First-principles data

Task: estimate the r²SCAN result for L12 PtNi3 [Pm-3m] (spins alternating (111) planes).
Answer: volume 11.8 Å³ per atom